compound & space group & method & result \\
\hline
CuZn2F6 & Pnnm & r²SCAN+U & magnitude of C$_{Q}$(Zn) 3.49 MHz; position of the highest-frequency peak in the zinc NQR spectrum 1.01 MHz \\
SrMg$_{4}$Au$_{2}$ & P4$_{2}$/mnm & r2SCAN & mean Sr Bader volume 20.5 Å3; mean Mg Bader volume 9.8 Å3; mean Au Bader volume 50.2 Å3 \\